DFT results

With rev-vdW-DF2, we obtain for the step RuH2(PF3)4* + H* → RuH(PF3)4* + H2* on Al-terminated RuAl(100) at a pre-existing H coverage of 13.6 per nm² (supercell area of 1.61 nm²) a Ru-H distance in the transition state (breaking bond) of 1.86 Å, a H-H distance in the transition state (forming bond) of 1.13 Å, a magnitude of the transition state's imaginary frequency (rigid slab) of 593 cm-1, a net Bader charge on the adsorbate in the transition state of -1.01 e and a zero-point correction to the forward barrier of -0.11 eV.